Calculated properties

| Formula | System | Functional | Remark | Result |
|---|---|---|---|---|
| hydroxylated monoclinic HfO2(-111), with 2.3 terminal OH, 2.3 bridging OH and 2.3 H2O per nm² | Cl atom (bonded to Si, and to Hf of the surface; accepting an H bond from O) of intact adsorbed SiMe3Cl, coverage 0.76 per nm² | r²SCAN+rVV10 | - | internuclear distance of the chlorine-silicon bond 2.12 Å; Cl–Hf(surf) bond length 3.06 Å; acceptor···H separation in the H bond accepted from O–H 2.56 Å; height above the topmost non-hydrogen atom of the adsorbate-free surface 1.0 Å |
| pristine (10-10) facet of β-phase Si3N4 | Cl atom (bonded to Si of the surface) of reacted SiMe3Cl (split into C3H9Si (on N) and Cl (on Si)), θ = 0.76 nm⁻² | r²SCAN+rVV10 | other products may be lower | Cl–Si(surf) bond length 2.05 Å; height above the topmost non-hydrogen atom of the adsorbate-free surface 2.4 Å |